DFT results

cubic Mo (space group Im-3m, no. 229), brittle cleavage along a (100) sheet of P solutes occupying Mo lattice sites, P coverage 2.52 atoms nm⁻² or 1 per 4 primitive 1×1 cells, no net cell charge, cleavage through a 1.58 Å interlayer gap, P on the relaxed free surface after separation; r2SCAN (remark: r2SCAN probably overstates the clean faces' magnetism); work function Φ (of the face with P) 3.53 eV
cubic Ni(132) surface (space group Fm-3m, no. 225), stepped surface with (111) terraces, unreconstructed; LDA on rescaled PBEsol geometries (remark: not checked against measurements); work function Φ 5.01 eV [measured: Ni (Fm-3m): work function = 5.15 eV (clean metal electrode)]
hexagonal Co(6-1-50) surface (space group P63/mmc, no. 194), miscut from (10-10), no reconstruction, short first interlayer spacing on the terrace, second-lowest-energy step-edge termination (PBEsol), minimum coordination number 5 at Co; LDA on rescaled PBEsol geometries (remark: not checked against measurements); work function Φ 4.89 eV [measured: Co (hcp, P63/mmc): work function = 5 eV]
hexagonal Ru (space group P63/mmc, no. 194), brittle cleavage along a (0001) sheet of In solutes occupying Ru lattice sites, In coverage 3.95 atoms nm⁻² or 1 per 4 primitive 1×1 cells, no net cell charge, cleavage through a 2.13 Å interlayer gap, In on the relaxed free surface after separation; r2SCAN (remark: r2SCAN probably overstates the clean faces' magnetism); work function Φ (of the face with In) 4.63 eV
cubic TiN (space group Fm-3m, no. 225), brittle cleavage along a (100) sheet of Cr solutes occupying Ti lattice sites, Cr at 2.79 atoms per nm² = 1 per 4 primitive cells of the plane, no net charge, cut between atomic planes spaced 2.12 Å, Ti+N on both sides, relaxed cleaved surface carrying Cr; r2SCAN; work function Φ (of the face with Cr) 3.19 eV
hexagonal TaN (space group P-6m2, no. 187), brittle cleavage along a (10-10) sheet of F solutes occupying N lattice sites, WC-type structure, 2.95 F per nm² or 1 per 4 primitive cells of the plane, neutral cell, cut between atomic planes 1.70 Å apart, with N outermost on one side and Ta on the other, with F on the relaxed surface after cleaving; r2SCAN (remark: r2SCAN probably overstates the clean faces' magnetism; the clean faces are a reconstruction, which may need heat to form); work function Φ (of the face with F, on the side cut with N outermost) 3.63 eV
cubic Ir (space group Fm-3m, no. 225), (5 5 -1) face, stepped surface with (110) terraces, unreconstructed; LDA on rescaled PBEsol geometries (remark: not checked against measurements); work function Φ 5.35 eV